Nb replacing Pt in PtTe2 (platinum ditelluride) in P-3m1, no. 164 (doped with 5.56% niobium) was studied in MS0, where its density of electronic states g(E) within roughly 0.4 eV on either side of the Fermi level equals 0.426 states/eV per atom.

La8Bi2As3PTe2 in C2/m was studied in PET-OMAD-S (machine-learned potential), where its K_0 equals 61 GPa.

The (100) face of BaZnO2 (barium zincate) in Pna2_1, no. 33 (slab thickness = 15.8 Å) was studied in HISS (remark: doubtful: it includes the strain energy of another functional's geometry), where its surface formation energy equals 0.49 J/m2.

Within r2SCAN, Ag replacing Pt in Pd1 Pt1 Sn1 in P-62m, no. 189 (site fraction 1/9) is found to have a density of electronic states g(E) within roughly 0.4 eV on either side of the Fermi level of 0.233 states/eV per atom.

A neutral Sr monovacancy in a sheet of Cl2 O4 Sr1 (supercell of 28 atoms) was studied in PBEsol, where its work function equals 4.64 eV.

Within HSE06, Al1 Ir1 Mg1 Ti1 in F-43m, no. 216 is found to have a calculated maximum gap around the Fermi energy of 1.625 eV and a calculated energy gap between occupied and unoccupied states of 1.625 eV.

Within LDA, the (100) surface of SrAl2TiO6 in C2/c (7.8 Å film) is found to have an IP of 7.23 eV.

The (10-10) face of Al5 Mn1 in P-62m, no. 189 (slab thickness = 16.2 Å) was studied in r2SCAN-L, where its work function equals 3.77 eV.

ThPbI2Br4 in Cc was studied in r2SCAN+rVV10, where its hole effective mass (harmonic mean over directions) equals 0.698 mₑ and its mixing energy relative to ThPbI6 and ThPbBr6 in the P-31c structure equals 3.366 meV atom⁻¹.

Within r2SCAN+SOC, Nb1 Sb1 Ti1 Zr1 in I4/mmm, no. 139 is found to have a mean atomic volume of 19.7 Å³ per atom.

Within r2SCAN, the neutral B interstitial in NbO-type molybdenum mononitride (supercell of 24 atoms) is found to have a density of electronic states g(E) within roughly 0.4 eV on either side of the Fermi level of 0.429 states/eV per atom.

Within r2SCAN, a neutral Bi monovacancy (8-fold site) in Ba4 Bi2 O1 in P2_1/m, no. 11 (supercell of 28 atoms) (remark: doubtful: the result may have an error that comes from the set-up or the analysis) is found to have a maximum local spin moment of 0.023 Bohr magnetons.

Cu2 Ga1 In1 S4 in I-42m, no. 121 was studied in PET-OMat-S (machine-learned potential), where its E_form equals -0.54 eV per atom.

Within LDA, N5 Nb2 Ta3 in P-6m2, no. 187 (remark: doubtful: it includes the strain energy of another functional's geometry) is found to have an E_form of -1.80 eV per atom.

Ge4 Rh5 Sr2 in Fmmm, no. 69 was studied in PBEsol, where its density of electronic states g(E) within roughly 0.4 eV on either side of the Fermi level equals 0.388 states/eV per atom.

Within PBEsol, the (110) face of Co5 Cu1 Ga4 in P4/mmm, no. 123 (slab thickness = 6.0 Å) is found to have a ⟨d_NN⟩ of 2.404 angstrom, a separation of the film's two opposite outermost atomic planes of 4.396 angstrom and a smallest interatomic separation of 2.353 angstrom.

Within PET-MAD-S 1.6+D3(BJ) (machine-learned potential), Al3 As3 In1 Sb1 in Cm, no. 8 is found to have an isotropic shear modulus μ (Hill approximation) of 32.37 GPa, a polycrystalline Young's modulus (Hill) of 82.60 GPa, a Hill-averaged Poisson ratio of 0.276, an empirical-model Hv of 4.887 GPa, a longitudinal sound velocity v_l (polycrystalline) of 4.850 km/s and a polycrystalline transverse sound velocity of 2.698 km/s.

Within HSE06, the (100) face of Hf1 Ru1 Si1 in Pnma, no. 62 (slab thickness = 9.5 Å) is found to have a calculated bandgap of 0.00 eV.

Within SCAN+rVV10, Cu3 Sb1 Te4 in Fmm2, no. 42 is found to have a density of electronic states g(E) within roughly 0.4 eV on either side of the Fermi level of 0.351 states/eV per atom.

Au2 Cs4 Cu2 S1 Se2 Te1 in P1, no. 1 was studied in r2SCAN, where its K_0 equals 15 GPa.

Ca3 In1 O1 in P6_3/mmc, no. 194 was studied in PBEsol, where its E_form equals -1.44 eV per atom.

Within r2SCAN, Pt replacing Rh (site 2 of 3) in Ag1 As3 La2 Rh4 in C222, no. 21 (site fraction 1/12) is found to have a substitution energy of 0.41 eV.

Within MS-PBEl, the (100) surface of Ag2GeO3 in Cmc21 (4.8 Å film) is found to have an IP of 5.49 eV.

The (100) surface of LaPt3Sb in I4mm (12.5 Å film) was studied in HSE12s, where its density of electronic states g(E) within roughly 0.2 eV on either side of the Fermi level equals 0.411 states/eV per atom.

Within HISS, a thin film exposing the (10-10) face of Pd1 Se2 Zr6 (ca. 13 Å thick, in the ordered crystal's own setting) (remark: doubtful: this k-mesh is coarse for a metal) is found to have a work function of 3.68 eV.

Within vdW-DF2, the (110) face of Au1 I6 Tl1 in C2/m, no. 12 (slab thickness = 12.9 Å) is found to have a calculated bandgap of 1.06 eV.

Cr replacing Mn in Mn1 Ni3 S4 in P-43m, no. 215 (site fraction 1/4) was studied in r2SCAN+rVV10, where its density of electronic states g(E) within roughly 0.4 eV on either side of the Fermi level equals 0.664 states/eV per atom.

A neutral Se vacancy (next to 1 Cd and 3 Zn) in CdZn3Se4 in Pmm2 (32-atom cell, from the pure elements) was studied in HSE06 (remark: doubtful: it includes the strain energy of another functional's geometry), where its energy of formation equals 3.33 eV.

MgCdZn3Te5 in Cm was studied in r2SCAN-L (remark: doubtful: it includes the strain energy of another functional's geometry), where its E_form equals -0.62 eV per atom.

Cs1 F6 H3 Tl2 in C2/m, no. 12 was studied in optPBE-vdW, where its calculated bandgap equals 4.12 eV.

A neutral Ag monovacancy in Ag2 Cu1 Mg4 in R-3m, no. 166 (supercell of 28 atoms) was studied in r2SCAN+SOC, where its density of electronic states g(E) within roughly 0.4 eV on either side of the Fermi level equals 0.317 states/eV per atom.

A neutral Pd monovacancy (site 2 of 4) in Pd9 Y1 Zr2 in P4/mmm, no. 123 (24-atom simulation cell, with respect to the elemental phases) was studied in PET-MAD-S 1.6 (machine-learned potential), where its energy of formation equals 2.18 eV.